Calculated properties

| Formula | Space group | Theory | Remark | B_0 [GPa] |
|---|---|---|---|---|
| Mg2Pd3Zn4 | C2/m | PET-OMat-S (machine-learned potential) | - | 96 |
| Li2AlGaSeTe3 | P1, No. 1 | r2SCAN meta-GGA | - | 32 |
| Cr2Co5Ir | I4/mmm | r2SCAN meta-GGA | doubtful: the cells may be in different spin or electronic states, so their differences needn't come from the stated change | 166 |
| ScPd4Ga2Al | R-3m, No. 166 | DFT (PBEsol) | - | 151 |